Within PBEsol, the band of the bend of OH bonded to two Hf (mixed with the bend of OH bonded to three Hf; the 4th highest in wavenumber of 5 such; one mode per cell) at the reacting site after the step O-H* + HfCl4 → O-HfCl3* + HCl on hydroxylated m-HfO2(001) with 7.6 bridging OH/nm² (A_cell = 1.1 nm²) (remark: not checked against measurements; the product may have lower forms; less sure, as it couples to atoms that were held) is found to have an infrared intensity (per cell, field normal to the surface) of 33 km/mol.
Within CCSD(T)//ωB97X-D3(BJ), the gas-phase dissociation RhCp(CO) → RhCp + CO (remark: not checked against measurements; some of this molecule's thresholds have a large triples correction; a ground state's spin is unsure) is found to have a bond dissociation energy at 0 K of 2.05 eV.